[DFT-PBEsol] grain boundary diffusion of Cr along the Σ5 (310)[001] symmetric tilt grain boundary in fcc Au (remark: the same calculation in r2SCAN missed its lab check): energy difference between substitutional Cr and the most stable state of Cr there = 0.00 eV, energy difference between the substitutional Cr–vacancy pair on Au sites and the most stable state of Cr there = 0.19 eV